Simulation summary

Calculations on Mn substituting for Mo at the (114)[1-10] symmetric tilt grain boundary in C11b MoSi2 (one solute atom per 0.81 nm²) with DFT (PBEsol) (remark: not checked against measurements) yield a segregation energy from a substitutional site in bulk MoSi2 (negative if bound) (most stable site) of -0.66 eV.
With r2SCAN meta-GGA, we obtain for Mo substituting for Si at the coincidence interface of tetragonal MoSi2(110) with O-terminated α-quartz SiO2(0001) (substituting on the most open Si site, one antisite atom per 1.59 nm², matched at 9:7 surface cells, rotated by 19°, SiO2 strained by 4.4% and 4%) (remark: not checked against measurements; an idealized interface, with no sites tried inside the SiO2; the partner has distorted) a segregation energy from a substitutional site in bulk MoSi2 (negative if bound) of -1.82 eV.